Computed values

Cu in Fm-3m, cubic, Mo_Cu-N_i pair, supercell with 108 lattice sites | PBEsol on rescaled r²SCAN geometries (remark: not checked against measurements; only an order of magnitude, with no vibrational entropy) | log10 of the equilibrium pairing constant (the pairs' concentration over the product of the lone atoms', all per host atom, in dilute solution at 100 °C) 18.9 | log10 of the equilibrium pairing constant (the pairs' concentration over the product of the lone atoms', all per host atom, in dilute solution at 400 °C) 10.8